Calculations on Co impurity at the (10-11) symmetric tilt boundary with [1-210] tilt axis in hexagonal close-packed Ru (area per solute atom of 0.66 nm²) with DFT-r2SCAN (remark: this method missed its lab check) yield a lowest segregation energy, referenced to a substitutional site in bulk Ru (negative values favour segregation) of -0.43 eV.
Calculations on Ta at the coincidence interface of Ru(0001) with Ti-terminated TiN(111) (one solute atom per 1.01 nm², matched at 16:13 surface cells, rotated by 13.9°, TiN strained by 0.3% and 0.3%) with DFT-r2SCAN (remark: not checked against measurements; an idealized interface, with no sites tried inside the TiN) yield a lowest segregation energy, referenced to a substitutional site in bulk Ru (negative values favour segregation) of -0.18 eV.
With DFT-r2SCAN, we obtain for Si at the coincidence boundary between Ru (0001) and trigonal α-quartz SiO2 (0001) terminated by O (solute on an Ru site, 0.9 Å from the interface, 0.82 nm²/solute, 13:4 matched surface cells, rotated 13.9°, SiO2 strained by -0.9%/-0.9%) (remark: not checked against measurements; an idealized interface, with no sites tried inside the SiO2; a lower, rearranged form isn't counted) a segregation energy from substitutional solution in bulk ruthenium (negative when the solute is bound) of -1.03 eV.
With DFT-r2SCAN, we obtain for W at the coincidence interface of Ru(0001) with β-Si3N4(0001) (1 solute per 1.58 nm², 25:3 surface unit cell match, twist angle 30°, Si3N4 strain 2.6% and 2.6%) (remark: not checked against measurements; an idealized interface, with no sites tried inside the Si3N4) a lowest segregation energy, referenced to a substitutional site in bulk Ru (negative values favour segregation) of -0.53 eV.
With DFT-r2SCAN, we obtain for Ti at the coincidence interface of Ru(0001) with Ti(0001) (one solute atom per 1.01 nm², matched at 16:13 surface cells, rotated by 13.9°, Ti strained by 2.2% and 2.2%) (remark: not checked against measurements; an idealized interface, with no sites tried inside the Ti) a lowest segregation energy, referenced to a substitutional site in bulk Ru (negative values favour segregation) of -0.26 eV.
Calculations on Cu at the coincidence interface of Ru(0001) with Si-terminated 3C-SiC(111) (one solute atom per 0.76 nm², matched at 4:3 surface cells, rotated by 30°, SiC strained by 1.4% and 1.4%) with DFT-r2SCAN (remark: not checked against measurements; an idealized interface, with no sites tried inside the SiC) yield a lowest segregation energy, referenced to a substitutional site in bulk Ru (negative values favour segregation) of -0.73 eV.
Calculations on Ta at the coincidence interface of Ru(0001) with bcc Ta(110) (0.76 nm² of interface per solute atom, supercell with 6:5 surface cells, rotation angle 19.5°, in-plane strains in Ta of 0.2% and -1.8%) with RPBE (remark: not checked against measurements; an idealized interface, with no sites tried inside the Ta) yield a lowest segregation energy, referenced to a substitutional site in bulk Ru (negative values favour segregation) of -0.15 eV.
Calculations on W at the coincidence interface of Ru(0001) with Ta-terminated WC-type TaN(0001) (substituting on the most open Ru site, one solute atom per 1.01 nm², matched at 16:13 surface cells, rotated by 13.9°, TaN strained by 2.2% and 2.2%) with DFT-r2SCAN (remark: not checked against measurements; an idealized interface, with no sites tried inside the TaN) yield a segregation energy from substitutional solution in bulk ruthenium (negative when the solute is bound) of 0.18 eV.